First-principles data

formula & space group & case & functional & result \\
\hline
CrFe₂GaC & P4/mmm, #123 & neutral Ga_Fe defect, cell size N_atoms = 30 & HSE & density of states within about 0.4 eV of the Fermi level 0.319 states/eV per atom; spin polarisation near the Fermi level -8.12 %; net spin moment of the cell 42.43 μB; largest spin moment on one atom 2.558 μB \\
Ti₉Ge₂Te₁₆ & Cm, #8 & close dopant pair & rVV10 & density of states within about 0.4 eV of the Fermi level 0.601 states/eV per atom; interaction energy of the pair (negative for attraction) 0.019 eV \\
HfPd4Al3 & R-3m & Ta substituting for Hf, 1 in 4 & HSE & density of states within about 0.4 eV of the Fermi level 0.352 states/eV per atom \\
Ba2Ti6O13 & C2/m & Lu substituting for Ti (site 3 of 3), 1 in 12 & HSE & density of states within about 0.4 eV of the Fermi level 0.113 states/eV per atom \\
TiPd₉Al₂ & P4/mmm, #123 & Li_Pd defect (site 3 of 4), 1 in every 36 substituted & HISS & density of states within about 0.4 eV of the Fermi level 0.300 states/eV per atom \\
In₂Al₂NAs₃ & Amm2, #38 & - & r²SCAN-L & density of states within about 0.4 eV of the Fermi level 0.180 states/eV per atom \\
α-titanium aluminum carbide 312 & - & - & HSE12s & density of states within about 0.4 eV of the Fermi level 0.241 states/eV per atom \\
D022 titanium trialuminide & - & Pb_Al defect (site 1 of 2), 1 in every 27 substituted & mBEEF & density of states within about 0.4 eV of the Fermi level 0.421 states/eV per atom \\